Q: What does DFT-r2SCAN give for the (110) surface of Zr3Sb [I-4]?
A: The non-dissociative H<sub>2</sub>O adsorption energy with the r2SCAN functional is -0.96 eV.

Task: estimate the DFT-r2SCAN result for the (131) surface of Ti5TaN6 [C2/m].
Answer: non-dissociative H<sub>2</sub>O adsorption energy with the r2SCAN functional -0.70 eV

Q: What does DFT-r2SCAN give for the (001) monoclinic ordered Hf<sub>2.5</sub>Zr<sub>1.5</sub>N surface [C2/m]?
A: The non-dissociative H<sub>2</sub>O adsorption energy with the r2SCAN functional is -0.93 eV.

Q: What does DFT-r2SCAN give for the (112) tetragonal Pd<sub>5</sub>Sn<sub>2</sub> surface [P4/mmm]?
A: The non-dissociative H<sub>2</sub>O adsorption energy with the r2SCAN functional is -0.40 eV.

Q: What does DFT-r2SCAN give for the (20-1) monoclinic Zr<sub>2</sub>FeSi<sub>2</sub> surface [C2/m]?
A: The non-dissociative H<sub>2</sub>O adsorption energy with the r2SCAN functional is -0.96 eV.

Task: estimate the DFT-r2SCAN result for the (100) surface of MgZr3N [Pm-3m].
Answer: non-dissociative H<sub>2</sub>O adsorption energy with the r2SCAN functional -0.72 eV

Q: What does DFT-r2SCAN give for the (010) surface of Hf2TiN2 [C2/m]?
A: The non-dissociative H<sub>2</sub>O adsorption energy with the r2SCAN functional is -0.88 eV.

Q: What does DFT-r2SCAN give for the (001) surface of MoSi2-type Hf2Cu [I4/mmm]?
A: The non-dissociative H<sub>2</sub>O adsorption energy with the r2SCAN functional is -0.81 eV.

Q: What does DFT-r2SCAN give for the (110) tetragonal Ta<sub>4</sub>FeSi surface [P4/mcc]?
A: The non-dissociative H<sub>2</sub>O adsorption energy with the r2SCAN functional is -1.09 eV.

Task: estimate the DFT-r2SCAN result for the (010) surface of Zr2Ni2Si3 [Cmcm].
Answer: non-dissociative H<sub>2</sub>O adsorption energy with the r2SCAN functional -0.94 eV

Task: estimate the DFT-r2SCAN result for the (001) monoclinic Ti<sub>2</sub>Ta<sub>2</sub>C<sub>3</sub> surface [C2/m].
Answer: non-dissociative H<sub>2</sub>O adsorption energy with the r2SCAN functional -1.07 eV

Task: estimate the DFT-r2SCAN result for the (001) monoclinic La<sub>4</sub>YTe<sub>7</sub> surface [C2/m].
Answer: non-dissociative H<sub>2</sub>O adsorption energy with the r2SCAN functional -0.98 eV

Task: estimate the DFT-r2SCAN result for the (112) orthorhombic La<sub>2</sub>In<sub>3</sub>Bi<sub>3</sub> surface [Pmmm].
Answer: non-dissociative H<sub>2</sub>O adsorption energy with the r2SCAN functional -0.78 eV

Task: estimate the DFT-r2SCAN result for the (10-10) surface of Nb2CAs MAX phase [P63/mmc].
Answer: non-dissociative H<sub>2</sub>O adsorption energy with the r2SCAN functional -0.91 eV

Q: What does DFT-r2SCAN give for the (112) tetragonal TiPd<sub>5</sub>Si surface [P4/mmm]?
A: The non-dissociative H<sub>2</sub>O adsorption energy with the r2SCAN functional is -0.94 eV.

Q: What does DFT-r2SCAN give for the (001) surface of Ti3Ta2MoB4 [Amm2]?
A: The non-dissociative H<sub>2</sub>O adsorption energy with the r2SCAN functional is -1.48 eV.